r²SCAN predicts that Li4MgCdCo2N4 (Pm, No. 6) (remark: not the ground state) has a mean nearest-neighbour (NN) distance of magnesium for a coordination number of 10 of 2.395 Å and a mean nearest-neighbour (NN) distance of cadmium for a coordination number of 10 of 2.459 Å. LDA predicts that KSnH (Ama2, No. 40) has an effective mass of electrons of 0.42 m_e.